DFT results

* lithium trivanadate in P21/m: B3LYP (remark: the highest of several in any direction) LO phonon at Γ 1090 cm⁻¹
* t-sodium tetrathiophosphate: PBE0 (remark: the highest of several in any direction) LO phonon at Γ 581 cm⁻¹
* cadmium(II) chloride in R-3m: r²SCAN0 (remark: the highest of several in any direction) LO phonon at Γ 239 cm⁻¹
* alpha′-gallium sesquisulfide in Cc: PBE (remark: the highest of several in any direction) LO phonon at Γ 409 cm⁻¹; vs experimental value: Ga2S3 (γ, F-43m): zone-centre LO phonon = 10.8 THz (298 K, infrared reflectivity)